First-principles data

1. V_O in a-In-Ga-Zn-O (In:Ga:Zn = 4:2:3), 168-atom supercell, sample 1: HISS (remark: a learned potential made the glass; not checked against measurements) effective long-range hopping barrier with the deepest site as energy zero, charge +2 2.00 eV
2. oxygen vacancy, low-density amorphous InGaZnO4, 5.53 g/cc, 168-atom supercell, sample 6: HSE06 (relaxed in HSE06) (remark: a learned potential made the glass; not checked against measurements) effective long-range hopping barrier with the deepest site as energy zero, charge +2 1.33 eV